First-principles data

According to transition-state theory on r²SCAN+rVV10, a single Mo adatom on Al(111) with Pd in a quarter of its top layer (remark: not checked against measurements; the adatom is partly embedded, or the surface buckles under it; functionals disagree on its spin; the added element's arrangement is assumed) has a single-path hopping rate in the most favorable direction at 25 °C of 0.35 s⁻¹, a single-path hopping rate in the most favorable direction at 100 °C of 160 s⁻¹, a single-path hopping rate in the most favorable direction at 250 °C of 160000 s⁻¹ and a single-path hopping rate in the most favorable direction at 400 °C of 7.7e+06 s⁻¹.
At the transition-state theory on PBEsol with r²SCAN+rVV10's prefactor level, a single Na adatom on W(100) (remark: the same calculation in r2SCAN+rVV10 missed its lab check on barriers) shows a single-path hopping rate in the most favorable direction at 25 °C of 7.3e+09 s⁻¹, a single-path hopping rate in the most favorable direction at 100 °C of 2.2e+10 s⁻¹ and a single-path hopping rate in the most favorable direction at 250 °C of 7.8e+10 s⁻¹.